Simulation summary

ScNbGaC [P-6m2, No. 187]; r2SCAN; size of the Nb NMR quadrupolar coupling C_Q: 22.5 MHz; max. NQR freq. (Nb): 3.75 MHz; V_zz at the C nucleus: -0.01 ×10²¹ V/m²
Ti2TaZn3 [P4/mmm, No. 123]; r2SCAN; size of the Ta NMR quadrupolar coupling C_Q: 1578 MHz; max. NQR freq. (Ta): 338 MHz